Computed values

compound  space group  method  result
tetragonal ZnRuPd₆  P4/mmm  MACE-MPA-0 (machine-learned potential)  ΔE_f -0.08 eV atom⁻¹
Zn7S2Se2Te3  C2/m  PET-OMat-S (machine-learned potential)  volume per atom 21.1 A^3/atom